First-principles data

## NaNbF6 (Fm-3m)
DFT-HSE06 results
remark: doubtful: two programs disagree under PBEsol
mean distance from the Na site to its 6 nearest neighbours: 2.302 Å